DFT results

compound; symmetry; functional; remark; B_0 [GPa]; measured
Hf3Se2; I4/mmm; rVV10; -; 63; -
C₂Hf₄PSi; #187; PET-OMAD-S (machine-learned potential); -; 172; -
ordered Cd₀.₇₅Hg₀.₂₅Se₀.₂₅S₀.₅Te₀.₂₅; #8; Stillinger-Weber (force field); -; 54; -
Mg4Ag3PtSb4; P-43m; PBEsol; -; 74; -
AuCa₂NPt; #123; SevenNet-l3i5 (machine-learned potential); -; 73; -
Ga₂SSeTe₂Zn; #1; PET-MAD-S 1.6+D3(BJ) (machine-learned potential); -; 41; -
B₂CoLa₂NiRh₄; #139; PBEsol; -; 176; -
O₈Sb₂SnSr; #12; PBEsol; -; 40; -
O₆PbSc₂Sn; #146; HSE06; -; 152; -
RhTa₂V; #123; PBEsol; -; 234; -
Ca₅S₆Sr; #12; PET-OMat-S (machine-learned potential); -; 54; -
EuGe₄Ir₄Sr; #65; PBEsol; -; 124; -
Al₃As₂N; #36; PBEsol; -; 101; -
wurtzite BN; -; PBEsol; -; 387; bulk modulus 400 GPa (wurtzite, 300 K)
HSeTl; #2; PET-MAD-S 1.6+D3(BJ) (machine-learned potential); -; 11; -
AuCuSi₂Sr; #119; PET-OMAD-S (machine-learned potential); -; 91; -
AlBGaInSb₄; #82; PBEsol; -; 59; -
CaIrRh; #74; MACE-MPA-0 (machine-learned potential); -; 138; -
ordered GaP₀.₂₅As₀.₅Sb₀.₂₅; #160; PET-OMat-S (machine-learned potential); -; 56; -
CaINaTe; #160; PBEsol; -; 22; -
ordered PbCdS₁.₅Te₀.₅; #8; LDA; doubtful: it relaxed to a cell whose proportions differ from the given one's by over 8%; 59; -
In₂IrRh; #47; PET-MAD-S 1.6 (machine-learned potential); doubtful: it relaxed to a cell whose proportions differ from the given one's by over 8%; 158; -
BaF₈PbRa₂; #123; PBEsol; -; 62; -
KLaRbS₄Y; #10; HSE06; -; 42; -
InN₆Sc₅; #164; PET-OMAD-S (machine-learned potential); -; 196; -
PtRuScZr; #216; PET-OMat-S (machine-learned potential); -; 154; -
AlCHf₂ MAX phase; #194; HSE06; -; 144; -
W3Si4; I4/mmm; HSE06; -; 255; -
Ir₂Zn₃; #164; PET-OMat-S (machine-learned potential); -; 139; -
BaO₆SnW; #149; CHGNet 0.3.0+D3(BJ) (machine-learned potential); -; 72; -
ordered Ga₀.₅Al₀.₅As₀.₇₅Sb₀.₂₅; #5; rev-vdW-DF2; -; 59; -
C₃Ta₂Ti₂; #12; PET-OMat-S (machine-learned potential); -; 216; -